Calculated properties

According to HSEsol, SiGe$_7$ (space group Pmm2, orthorhombic) (+0.75% shear deformation between [100] and [010]) has a calculated electronic band gap of 0.6 eV.

According to r²SCAN, Ba3Zr2Te7 (space group I4/mmm) has an electronic density of states near the Fermi level (within about 0.4 eV) of 0.146 states/eV per atom.